| Formula | Functional | Remark | Result |
|---|---|---|---|
| orthorhombic SrY₂O₄(001) covered by cubic ZnSe(110) | r²SCAN+rVV10 with HSE06 band edges | - | valence band discontinuity ΔEv (positive if higher in ZnSe) 1.49 eV; conduction band discontinuity ΔEc (positive if higher in ZnSe) -1.47 eV |
| Pna21 MgSiN2(010) on Fm-3m CaTe(100) | r²SCAN+rVV10 with HSE06 band edges | - | valence band discontinuity ΔEv (positive if higher in MgSiN₂) -1.99 eV; conduction band discontinuity ΔEc (positive if higher in MgSiN₂) 1.58 eV |
| cubic SrO(100) covered by cubic BN(110), fit 2 | r²SCAN+rVV10 with HSE06 band edges | - | valence band discontinuity ΔEv (positive if higher in BN) 1.22 eV; conduction band discontinuity ΔEc (positive if higher in BN) 2.24 eV |
| monoclinic Lu₂Si₂O₇(110) covered by cubic LuN(100) | r²SCAN+rVV10 with HSE06 band edges | - | valence band discontinuity ΔEv (positive if higher in LuN) 3.79 eV; conduction band discontinuity ΔEc (positive if higher in LuN) -1.87 eV |
| P3121 Te(10-10) on P4/nmm PbClF(001) | r²SCAN+rVV10 with HSE06 band edges | - | valence band discontinuity ΔEv (positive if higher in Te) 3.47 eV; conduction band discontinuity ΔEc (positive if higher in Te) -0.401 eV |
| F-43m ZnS(110) on Fm-3m Cs2TeCl6(110) | r²SCAN+rVV10 with HSE06 band edges | - | valence band discontinuity ΔEv (positive if higher in ZnS) 1.27 eV; conduction band discontinuity ΔEc (positive if higher in ZnS) 1.49 eV |
| monoclinic TaON(100) covered by cubic BeS(110) | r²SCAN+rVV10 with HSE06 band edges | - | valence band discontinuity ΔEv (positive if higher in BeS) 1.20 eV; conduction band discontinuity ΔEc (positive if higher in BeS) 2.20 eV |
| tetragonal LiOH(001) covered by tetragonal SrWO₄(001) | r²SCAN+rVV10 with HSE06 band edges | - | valence band discontinuity ΔEv (positive if higher in SrWO₄) -1.38 eV; conduction band discontinuity ΔEc (positive if higher in SrWO₄) -1.62 eV |
| hexagonal BaAl₂O₄(0001) covered by rhombohedral SnSb₂Te₄(0001) | r²SCAN+rVV10 with HSE06 band edges | - | valence band discontinuity ΔEv (positive if higher in SnSb₂Te₄) 1.61 eV; conduction band discontinuity ΔEc (positive if higher in SnSb₂Te₄) -3.80 eV |
| tetragonal AlInP₂(112) [zincblende (110)] covered by tetragonal HgCdTe₂(100) [zincblende (110)] | r²SCAN+rVV10 with HSE06 band edges | - | valence band discontinuity ΔEv (positive if higher in HgCdTe₂) 0.574 eV; conduction band discontinuity ΔEc (positive if higher in HgCdTe₂) -1.18 eV |
| orthorhombic Te₂SO₇(010) covered by orthorhombic Ba₅Sb₄(100), fit 2 | r²SCAN+rVV10 with HSE06 band edges | - | valence band discontinuity ΔEv (positive if higher in Ba₅Sb₄) 3.20 eV; conduction band discontinuity ΔEc (positive if higher in Ba₅Sb₄) -0.910 eV |
| R-3m BaTiF6(11-20) on Cmcm InI(010) | r²SCAN+rVV10 with HSE06 band edges | - | valence band discontinuity ΔEv (positive if higher in BaTiF₆) -5.86 eV; conduction band discontinuity ΔEc (positive if higher in BaTiF₆) -0.643 eV |
| rhombohedral Bi₂GeTe₄(0001) covered by monoclinic Bi₂O₃(010), fit 2 | r²SCAN+rVV10 with HSE06 band edges | - | valence band discontinuity ΔEv (positive if higher in Bi₂O₃) -0.777 eV; conduction band discontinuity ΔEc (positive if higher in Bi₂O₃) 1.94 eV |
| hexagonal MoTe₂(0001) covered by rhombohedral CrBr₃(0001) | r²SCAN+rVV10 with HSE06 band edges | - | valence band discontinuity ΔEv (positive if higher in CrBr₃) -2.23 eV; conduction band discontinuity ΔEc (positive if higher in CrBr₃) -0.434 eV |
| R-3c TeO3(11-20) on I-42d AgGaTe2(110) | r²SCAN+rVV10 with HSE06 band edges | - | valence band discontinuity ΔEv (positive if higher in TeO₃) -3.34 eV; conduction band discontinuity ΔEc (positive if higher in TeO₃) -1.25 eV |
| monoclinic ZrS₃(001) covered by cubic PbSe(110) | r²SCAN+rVV10 with HSE06 band edges | - | valence band discontinuity ΔEv (positive if higher in PbSe) 1.78 eV; conduction band discontinuity ΔEc (positive if higher in PbSe) 0.126 eV |
| rhombohedral Cr₂O₃(011̄2) covered by orthorhombic ZnSiN₂(010) | r²SCAN+rVV10 with HSE06 band edges | - | valence band discontinuity ΔEv (positive if higher in ZnSiN₂) 0.203 eV; conduction band discontinuity ΔEc (positive if higher in ZnSiN₂) 0.537 eV |
| tetragonal K₂HgO₂(101) covered by orthorhombic GaO₂H(100) | r²SCAN+rVV10 with HSE06 band edges | - | valence band discontinuity ΔEv (positive if higher in GaO₂H) -1.57 eV; conduction band discontinuity ΔEc (positive if higher in GaO₂H) 0.670 eV |
| cubic Ge(100) covered by cubic CaTe(100) | r²SCAN+rVV10 with HSE06 band edges | - | valence band discontinuity ΔEv (positive if higher in CaTe) -1.27 eV; conduction band discontinuity ΔEc (positive if higher in CaTe) 0.0825 eV |
| orthorhombic Ag₂SeO₄(011) covered by orthorhombic CaZrO₃(001) | r²SCAN+rVV10 with HSE06 band edges | - | valence band discontinuity ΔEv (positive if higher in CaZrO₃) 0.156 eV; conduction band discontinuity ΔEc (positive if higher in CaZrO₃) 3.75 eV |
| F-43m AlSb(111)A on P-3c1 Mg4Nb2O9(0001), fit 2 | r²SCAN+rVV10 with HSE06 band edges | - | valence band discontinuity ΔEv (positive if higher in AlSb) 4.47 eV; conduction band discontinuity ΔEc (positive if higher in AlSb) 0.775 eV |
| R-3m Sb2Te2Se(0001) on R-3m Bi2Se3(0001) | r²SCAN+rVV10 with HSE06 band edges | - | valence band discontinuity ΔEv (positive if higher in Sb₂Te₂Se) 0.957 eV; conduction band discontinuity ΔEc (positive if higher in Sb₂Te₂Se) 0.942 eV |
| hexagonal MoTe₂(0001) covered by orthorhombic KCuO₂(110) | r²SCAN+rVV10 with HSE06 band edges | - | valence band discontinuity ΔEv (positive if higher in KCuO₂) -0.751 eV; conduction band discontinuity ΔEc (positive if higher in KCuO₂) 0.984 eV |
| rhombohedral RbTmO₂(0001) covered by cubic BAs(111)B | r²SCAN+rVV10 with HSE06 band edges | 4f levels left out | valence band discontinuity ΔEv (positive if higher in BAs) 0.977 eV; conduction band discontinuity ΔEc (positive if higher in BAs) -2.39 eV |
| orthorhombic GdGaO₃(100) covered by cubic MgS(100) | r²SCAN+rVV10 with HSE06 band edges | 4f levels left out | valence band discontinuity ΔEv (positive if higher in MgS) 2.04 eV; conduction band discontinuity ΔEc (positive if higher in MgS) 0.0463 eV |
| cubic AlSb(110) covered by orthorhombic AlTaO₄(010) | r²SCAN+rVV10 with HSE06 band edges | - | valence band discontinuity ΔEv (positive if higher in AlTaO₄) -4.02 eV; conduction band discontinuity ΔEc (positive if higher in AlTaO₄) -0.594 eV |
| hexagonal MoSe₂(0001) covered by trigonal BiPO₄(0001) | r²SCAN+rVV10 with HSE06 band edges | - | valence band discontinuity ΔEv (positive if higher in BiPO₄) -1.95 eV; conduction band discontinuity ΔEc (positive if higher in BiPO₄) 1.74 eV |
| tetragonal CuGaSe₂(110) covered by orthorhombic Bi₂SiO₅(110) | r²SCAN+rVV10 with HSE06 band edges | - | valence band discontinuity ΔEv (positive if higher in Bi₂SiO₅) -2.84 eV; conduction band discontinuity ΔEc (positive if higher in Bi₂SiO₅) -0.471 eV |
| R-3m LiCoO2(10-14) on I-42d AgInTe2(001) | r²SCAN+rVV10 with HSE06 band edges | - | valence band discontinuity ΔEv (positive if higher in LiCoO₂) -1.73 eV; conduction band discontinuity ΔEc (positive if higher in LiCoO₂) 1.73 eV |
| tetragonal ZnF₂(100) covered by monoclinic LaTaO₄(100) | r²SCAN+rVV10 with HSE06 band edges | - | valence band discontinuity ΔEv (positive if higher in LaTaO₄) 1.68 eV; conduction band discontinuity ΔEc (positive if higher in LaTaO₄) 0.521 eV |
| rhombohedral LaAlO₃(101̄4) covered by orthorhombic Sc₂Se₃(001) | r²SCAN+rVV10 with HSE06 band edges | - | valence band discontinuity ΔEv (positive if higher in Sc₂Se₃) 2.18 eV; conduction band discontinuity ΔEc (positive if higher in Sc₂Se₃) -1.81 eV |
| trigonal Ba₅Nb₄O₁₅(0001) covered by cubic Mg₂GeO₄(111) | r²SCAN+rVV10 with HSE06 band edges | - | valence band discontinuity ΔEv (positive if higher in Mg₂GeO₄) 0.887 eV; conduction band discontinuity ΔEc (positive if higher in Mg₂GeO₄) 2.04 eV |